- film of TiSe₂(0001) on AlN(10-10), lattice match 3: r2SCAN+rVV10 shortest nearest-neighbour distance across the interface 2.55 Å, interface dipole 0.276 eV
- Ag₂BaS₂(10-11)/La₃TaO₇(110) heterojunction: r2SCAN+rVV10 with HSE06 band edges ΔE_v (Ag₂BaS₂ relative to La₃TaO₇) 1.43 eV, ΔE_c (Ag₂BaS₂ relative to La₃TaO₇) -1.51 eV
- HfNI on Mo0.75W0.25S2: r2SCAN+rVV10 interlayer binding energy per unit area 16.9 meV/Å², vertical distance between the layers 3.57 Å, interface dipole -0.115 eV
- Rb₂PtC₂(11-20)/Ge(111) heterojunction: r2SCAN+rVV10 with HSE06 band edges ΔE_v (Rb₂PtC₂ relative to Ge) -0.527 eV, ΔE_c (Rb₂PtC₂ relative to Ge) 0.289 eV
- film of LaGaO₃(100) on Cu₃VSe₄(110): r2SCAN+rVV10 work of separation (WoS) 0.936 J m⁻², shortest nearest-neighbour distance across the interface 1.92 Å, interface dipole 0.0722 eV
- ScTi₂N₂ (Immm, orthorhombic): r2SCAN density ρ 4.54 g/cc, E_compound − E_competing phases 49 meV per atom, E_coh per atom 6.29 eV/atom, electronic density of states at the Fermi level N(E_F) 0.51 per eV per atom
- Cs₂HgO₂(001)/Mg₂Ge(110) heterojunction, lattice match 3: r2SCAN+rVV10 with HSE06 band edges ΔE_v (Cs₂HgO₂ relative to Mg₂Ge) -0.111 eV, ΔE_c (Cs₂HgO₂ relative to Mg₂Ge) 2.88 eV
- amorphous La₀.₆Sc₀.₄O₁.₅/4H-SiC heterojunction: r2SCAN with hybrid band edges (remark: a learned potential made the glass; this method failed a lab check: barrier for electrons) ΔE_c (La₀.₆Sc₀.₄O₁.₅ relative to 4H-SiC) 0.206 eV
- film of Pd₂B(101) on Mg(0001), lattice match 4: r2SCAN+rVV10 work of separation (WoS) 2.74 J m⁻², shortest nearest-neighbour distance across the interface 2.49 Å, contact potential difference Φ(Pd₂B) − Φ(Mg) 1.18 eV
- In0.6875Al0.3125P0.625Sb0.375/In0.875Al0.125As on InAs0.6875P0.3125(001): HSE06 + SOC ΔE_c (In₀.₈₇₅Al₀.₁₂₅As relative to In₀.₆₈₇₅Al₀.₃₁₂₅P₀.₆₂₅Sb₀.₃₇₅) -0.665 eV, ΔE_v (In₀.₆₈₇₅Al₀.₃₁₂₅P₀.₆₂₅Sb₀.₃₇₅ relative to In₀.₈₇₅Al₀.₁₂₅As) 0.159 eV, calculated bandgap of In₀.₆₈₇₅Al₀.₃₁₂₅P₀.₆₂₅Sb₀.₃₇₅ 1.08 eV, calculated bandgap of In₀.₈₇₅Al₀.₁₂₅As 0.570 eV
- ZrSi₂(010) on a SiO₂(101) (P4₃2₁2) substrate, lattice match 3: r2SCAN+rVV10 with HSE06 band edges (remark: this method failed a lab check: a barrier's change between two metals on one substrate) n-type Schottky barrier height 2.82 eV, p-type Schottky barrier height 4.77 eV
- WP₂(010) on an InSe(0001) (P6₃/mmc) substrate: r2SCAN+rVV10 with HSE06 band edges (remark: this method failed a lab check: a barrier's change between two metals on one substrate) n-type Schottky barrier height 0.237 eV, p-type Schottky barrier height 0.885 eV
- film of Au(100) on BaHfN₂(001), lattice match 2: r2SCAN+rVV10 (remark: this method failed a lab check: work of separation) work of separation (WoS) 1.04 J m⁻²
- SrHfO₃/CaHfO₃ grown on KTaO₃(001): a dielectric-dependent hybrid + SOC ΔE_v (SrHfO₃ relative to CaHfO₃) -0.0602 eV, calculated bandgap of SrHfO₃ 6.31 eV, calculated bandgap of CaHfO₃ 6.70 eV
- film of Cu₃Au(111) on Sr₂Si(100): r2SCAN+rVV10 shortest nearest-neighbour distance across the interface 2.38 Å, interface dipole 3.27 eV
- RuSi(100)/HgF₂(111) heterojunction: r2SCAN+rVV10 with HSE06 band edges ΔE_v (RuSi relative to HgF₂) 2.21 eV, ΔE_c (RuSi relative to HgF₂) 0.418 eV
- PrPd₂As₂ (I4/mmm, tetragonal), (116) facet: r2SCAN work function Φ 3.8 eV
- amorphous Zr₀.₂Hf₀.₈O₂/4H-SiC heterojunction: dielectric-dependent PBE0 (remark: a learned potential made the glass) calculated electronic band gap of the insulating layer 6.07 eV
- P4mm PbTiO3(100) on P42/nmc ZrO2(001): r2SCAN+rVV10 work of separation (WoS) 1.60 J m⁻², shortest nearest-neighbour distance across the interface 1.92 Å, interface dipole -0.763 eV
- I41/a CaWO4(001) on P63/mmc Li3As(0001): r2SCAN+rVV10 with HSE06 band edges ΔE_v (CaWO₄ relative to Li₃As) -4.92 eV, ΔE_c (CaWO₄ relative to Li₃As) -0.420 eV
- P63/mmc Mg(10-11) on P-4m2 AlInAs2(100) [zincblende (110)]: r2SCAN+rVV10 shortest nearest-neighbour distance across the interface 2.65 Å, interface dipole -0.640 eV
- film of CuSe₂(010) on TiGa₃(001): r2SCAN+rVV10 work of separation (WoS) 2.37 J m⁻², shortest nearest-neighbour distance across the interface 2.45 Å, contact potential difference Φ(CuSe₂) − Φ(TiGa₃) 0.928 eV
- Tl₂ZrO₃ (Pnma, orthorhombic): r2SCAN K_0 34 GPa
- β-Ga₀.₇₅Al₁.₂₅O₃/β-Ga₂O₃ grown on β-AlGaO₃(010): a dielectric-dependent hybrid + SOC ΔE_c (β-Ga2O3 relative to β-Ga0.75Al1.25O3) -1.36 eV, calculated bandgap of β-Ga0.75Al1.25O3 6.67 eV, calculated bandgap of β-Ga₂O₃ 5.23 eV
- film of Os(0001) on tetragonal MoO₂(101): r2SCAN+rVV10 work of separation (WoS) 3.55 J m⁻², shortest nearest-neighbour distance across the interface 2.02 Å
- P-6m2 MoP(0001) on Fd-3m CoAl2O4(111): r2SCAN+rVV10 with HSE06 band edges (remark: this method failed a lab check: a barrier's change between two metals on one substrate) n-type Schottky barrier height 3.05 eV, p-type Schottky barrier height 2.03 eV
- amorphous SiO₂ with a La₃Mg metal gate: r2SCAN (remark: a learned potential made the glass) metal gate effective work function 3.23 eV, metal work function after separation from the dielectric 2.81 eV
- GdInO₃(11-20)/CuInS₂(101) heterojunction: r2SCAN+rVV10 with HSE06 band edges (remark: 4f levels left out) ΔE_v (GdInO₃ relative to CuInS₂) -1.95 eV, ΔE_c (GdInO₃ relative to CuInS₂) 0.403 eV
- Fm-3m Pt(111) on Pm-3m ScRh3(111): r2SCAN+rVV10 work of separation (WoS) 4.78 J m⁻², shortest nearest-neighbour distance across the interface 2.71 Å, contact potential difference Φ(Pt) − Φ(ScRh₃) 1.56 eV
- Fm-3m TiN(100) on R3m Sb2TeSe2(0001): r2SCAN+rVV10 with HSE06 band edges (remark: this method failed a lab check: a barrier's change between two metals on one substrate) p-type Schottky barrier height 0.845 eV
- In₀.₁₂₅Al₀.₇₅Ga₀.₁₂₅As/Ga₀.₆₂₅Al₀.₃₇₅As grown on GaAs₀.₉₃₇₅Sb₀.₀₆₂₅(001): HSE06 + SOC ΔE_c (Ga0.625Al0.375As relative to In0.125Al0.75Ga0.125As) 0.0211 eV, ΔE_v (In0.125Al0.75Ga0.125As relative to Ga0.625Al0.375As) -0.183 eV, calculated bandgap of In₀.₁₂₅Al₀.₇₅Ga₀.₁₂₅As 1.91 eV, calculated bandgap of Ga0.625Al0.375As 1.75 eV
- Pm-3m MgPd(100) on I4/mmm Sr4As2O(001): r2SCAN+rVV10 (remark: this method failed a lab check: work of separation) work of separation (WoS) 1.52 J m⁻²